clean TiN(100) surface, MoOF4 adsorbed on a full inhibitor layer of acetic acid (bound by AcOH → C2H3O2* + ½ H2; 5.6 per nm²), less one molecule per cell,, surface cell area 1.78 nm² / transition-state theory on r2SCAN+rVV10 (remark: not checked against measurements; with estimated vibrations) / Arrhenius activation energy E_a,des for desorption of the intact molecule, T = 400 °C: 3.40 eV / lg(A/s⁻¹) for desorption of the undissociated molecule, T = 400 °C: 18.4 / log10 of the rate coefficient for molecular desorption in s⁻¹ at 250 °C: -14.4 / log10 of the rate coefficient for molecular desorption in s⁻¹ at 400 °C: -7.1 / log10 of the rate coefficient for molecular desorption in s⁻¹ at 550 °C: -2.4
Pca2₁ Hf0.5Zr0.5O2 with 9.38% Co on cation sites, compensated by vacancies on 4.69% of O sites, fully relaxed (zero stress), one Zr15Hf14Co3O61 SQS realization, single ferroelectric domain, Voigt axes 1 ∥ long lattice vector and 3 ∥ P counted from fluorite / r2SCAN+rVV10 (remark: not checked against measurements) / piezoelectric constant e33: -0.96 C/m² / piezoelectric constant e31: 0.19 C/m² / piezoelectric constant e32: -1.12 C/m² / piezoelectric constant e15: 0.27 C/m² / piezoelectric constant e24: 0.95 C/m²
zincblende gallium arsenide, substitutional silicon on the arsenic site next to an arsenic vacancy defect, charge 0, atom: Ga with 1 Si at 2.34 Å and 2 As at 2.42 Å, 2.3 Å from the defect / HSE06 ΔSCF on r2SCAN geometries (remark: such values missed their lab check, which had only other elements; one k-point can split like atoms by about 0.3 eV) / Ga 2p core-level shift relative to the perfect crystal: 0.06 eV
the gas-phase reaction AlH2I → AlH + HI / optB88-vdW//ωB97M-V (remark: the same calculation in ωB97M-V missed its lab check on main-group barriers; the saddle lies below the separated products) / activation enthalpy at 298 K (one step): 211.4 kJ mol⁻¹
an isolated pair of neutral Ti and Ni atoms, lowest electronic state found, the interaction energy over the bare nuclei's repulsion / scalar-relativistic r2SCAN (remark: not checked against measurements; r2SCAN's free Ti atom has a configuration that isn't the lowest in CCSD(T)) / screening function of the repulsive pair potential at 0.8 Å: 0.0154 / screening function of the repulsive pair potential at 0.9 Å: 0.0103 / screening function of the repulsive pair potential at 1 Å: 0.00675 / screening function of the repulsive pair potential at 1.1 Å: 0.00425 / screening function of the repulsive pair potential at 1.2 Å: 0.00255 / screening function of the repulsive pair potential at 1.3 Å: 0.00142
wurtzite-type GaN with lutetium substituted on 16.7% of the cation sites, fully relaxed, single Ga40Lu8N48 SQS, single domain / r2SCAN+rVV10 (remark: not checked against measurements) / C11: 303 GPa / C12: 136 GPa / C13: 116 GPa / C33: 296 GPa / C44: 81 GPa
hexagonal CuLaSi (P63/mmc, #194), relaxed using the r2SCAN functional / r2SCAN + Boltzmann transport with a constant mean free path (remark: this method missed its lab check; the mean Hall coefficient's sign depends on the scattering that is assumed; so anisotropic that a polycrystal's value can lie far from the mean) / low-field Hall coefficient R_0 for H ∥ a at T = 295 K: -14.1 ×10⁻¹⁰ m³/C / weak-field ordinary Hall constant at 295 K for a c-axis field (positive if hole-like): -2.90 ×10⁻¹⁰ m³/C / ordinary ⟨R_H⟩ (295 K, B → 0, orientation average): -10.4 ×10⁻¹⁰ m³/C
single Y atom on freestanding 1H-MoS2 monolayer with two adjacent S column vacancies (four S atoms missing) / r2SCAN+rVV10 (remark: this method missed its lab check) / energy at the penetration transition state, referenced to the free atom: -3.08 eV / E_f of the penetration transition state (μ_Y = bulk Y): 1.26 eV / energy at the through-sheet saddle point with respect to an adatom on the defect-free sheet: -0.44 eV
the reaction Mo(EtCp)2* → Mo(cyclo[C(CHCH3)CHCHCHCH])(EtCp)* + H* on Mo(110) / r2SCAN+rVV10//rev-vdW-DF2 (remark: the same calculation in rev-vdW-DF2 missed its lab check) / activation barrier relative to the adsorbed reactant: 0.57 eV
gas-phase dissociative electron attachment e⁻ + Ta(NEt)Cl3 → Ta(NEt)Cl2 + Cl⁻ / r2SCAN-D4//ωB97X-D3(BJ) (remark: not checked against measurements) / thermochemical reaction threshold ΔE(0 K): 1.38 eV
bare Ru(0001) surface, reaction Ru(tmm)(CO)3 → C7H5O3Ru* + H* (by C-H scission; Ru(tmm)(CO)3 = tricarbonyl(trimethylenemethane)ruthenium) at a full inhibitor layer of 1,3-dimethylimidazol-2-ylidene (bound by IMe → C5H7N2* + ½ H2; 3.8 per nm²), less one molecule per cell,, surface cell area 1.57 nm² / optB88-vdW//r2SCAN+rVV10 (remark: not checked against measurements; the top may be a constrained point on the way into the layer) / transition-state energy relative to the separated reactants: 0.19 eV / E_TS(inhibited) − E_TS(uninhibited), each at its best site: 2.91 eV
a free-standing (101) film of 8 cation layers cut from polar orthorhombic (Pca21) HfO2, polar axis c, with 3 H2O taken up on each face per 36 Å² cell / PBEsol on r2SCAN+rVV10 geometries (remark: not checked against measurements; it may have no barrier to the lower form; sensitive to the arrangement of H; only metastable) / vacuum level offset ΔE_vac (positive polar face minus negative polar face): -2.85 eV
bare W(110) surface, reaction Hf(MeCp)2Me(OMe) → C14H19HfO* + H* (by C-H scission; Hf(MeCp)2Me(OMe) = methoxo(methyl)bis(methylcyclopentadienyl)hafnium) at a full inhibitor layer of ethanol (bound by EtOH → C2H5O* + ½ H2; 6.7 per nm²), surface cell area 1.48 nm² / rev-vdW-DF2//r2SCAN+rVV10 (remark: not checked against measurements; an unconfirmed saddle; its electronic state is in doubt; the inhibitors move aside, over an unknown barrier) / transition-state energy relative to the separated reactants: 2.38 eV / barrier height measured from the adsorbed state: 3.02 eV / E_TS(inhibited) − E_TS(uninhibited), each at its best site: 4.77 eV
charge-compensated Sc-doped tetragonal ZrO2 (P42/nmc) with Sc on 6.25% of cation sites and vacancies on 1.56% of O sites, in-plane cell vectors of the polar phase's (111) plane scaled by +2% biaxial strain, own orientation of lowest energy, one special quasi-random Zr30Sc2O63 cell / DFT (LDA) (remark: not checked against measurements; the tetragonal cell is distorted, and is tetragonal only on average) / average ion-clamped dielectric constant ε_∞: 5.44
amorphous InZnO_x (In/Zn = 1/1), Zn atom (bonded to 4 O; 3.64 Å from the defect) at an O vacancy (charge 0; the missing O was bonded to 2 In and 1 Zn; nearest metals Zn at 1.7 Å, In at 1.7 Å, In at 2.1 Å, In at 3.2 Å and In at 3.4 Å) / LAK on r2SCAN geometries (remark: such values missed their lab check; a learned potential made the glass) / C_Q(⁶⁷Zn): -16.0 MHz
Si(100)-(2×1) with two H per dimer, one on each dimer atom, reaction Si-H* + SiHCl3 → Si-SiHCl2* + HCl, 1.18 nm² supercell, gas pressure 10 Pa / transition-state theory on ωB97M-V//r2SCAN+rVV10 (remark: r2SCAN+rVV10 missed its lab check on sticking probabilities; with estimated vibrations) / base-10 logarithm of the per-site net rate in s⁻¹ at 150 °C, assuming no competing reactions: -20.4 / base-10 logarithm of the per-site net rate in s⁻¹ at 250 °C, assuming no competing reactions: -16.4 / base-10 logarithm of the per-site net rate in s⁻¹ at 350 °C, assuming no competing reactions: -13.7 / base-10 logarithm of the per-site net rate in s⁻¹ at 450 °C, assuming no competing reactions: -11.7
zinc-blende InP (F-43m), vacancy of In, net spin 1 μB at charge 0 and 2 μB at charge -1, in a metastable form at charge 0 / HISS (remark: the same atoms are lower as another defect; may be a broken-symmetry spin state; the spin is unsure; other motions may carry the capture; the carrier changes its orbital on the way; such barriers missed their lab check, and real ones can be far lower) / Marcus electron-capture barrier, q = 0: 0.21 eV
H interstitial in amorphous In-Ga-Zn-O (In:Ga:Zn = 5:1:6), 162-atom cell, configuration 2 / HISS + transition-state theory with r2SCAN prefactors (remark: a learned potential made the glass; the activation energy is too high, to judge by measurements) / activation energy of the defect's diffusivity at charge +1, 100 to 400 °C: 1.14 eV / common logarithm of the pre-exponential diffusion constant D₀ in cm² s⁻¹, charge state +1, 100 to 400 °C: -0.6
dissociation of gaseous Te(OH) into Te and OH / ωB97M-V//ωB97X-D3(BJ) (remark: not checked against measurements) / 0 K bond dissociation energy: 2.61 eV
loss of one Cl atom from adsorbed AlH3Cl to the Al/Rh-terminated RhAl(110) surface, leaving AlH3* and Cl* / optB88-vdW//rev-vdW-DF2 (remark: the same calculation in rev-vdW-DF2 missed its lab check) / activation barrier relative to the adsorbed reactant: 0.60 eV
gaseous CoCl2(tmeda), tmeda: tetramethylethylenediamine / PBE0-D3(BJ) / electric dipole moment: 8.48 D / E_HOMO: -6.47 eV / calculated HOMO-LUMO separation: 5.11 eV / ZPE: 602.7 kJ mol⁻¹ / standard molar entropy S°_m(298 K): 511 J/(mol K) / harmonic frequency of the strongest IR band: 3016 cm⁻¹
amorphous In-Ga-Zn oxide (In:Ga:Zn = 1:1:2), In atom (bonded to 6 O; 3.68 Å from the defect) at an O vacancy holding one H (charge -1; as H on metal; the missing O was bonded to 1 In, 1 Ga and 2 Zn; nearest metals Zn at 2.1 Å, In at 2.3 Å, Zn at 2.3 Å, Ga at 2.5 Å and Ga at 3.4 Å) / DFT (r2SCAN) (remark: such values missed their lab check, which had only other elements; a learned potential made the glass; metals trap two of the electrons, and in HSE06 such forms are almost never as stable as charge +1; includes a lasting rearrangement of the glass) / ¹¹⁵In quadrupolar coupling constant C_Q: 183 MHz / EFG asymmetry parameter η: 0.63
metathesis reaction Rh(CH2CHCH2)3 + Al(CH3)2Cl → Rh(CH2CHCH2)2Cl + Al(CH2CHCH2)(CH3)2 in the gas phase / ωB97X-D3(BJ) / r(Rh–Cl) for the bond formed in the first product: 2.34 angstrom / Mayer bond order of the new Rh-Cl bond in the first product: 0.78 / charge on Rh in the first product from Hirshfeld population analysis: 0.38 e / r(Al–C) for the bond formed in the second product: 2.00 angstrom / Mayer bond order (MBO) of the newly formed Al–C bond in the second product: 1.48 / Hirshfeld (stockholder) charge on the second product's Al atom: 0.49 e
Ti(C2O4)2(OH)2²⁻ (aq), octahedral, singlet, ligand bound by 4 carboxyl O; ligand, in any protonation state: oxalate / ωB97M-V/SMD//B3LYP-D4 with 12 explicit outer waters / sum of IAO charges on the outer-shell water molecules: -0.32 e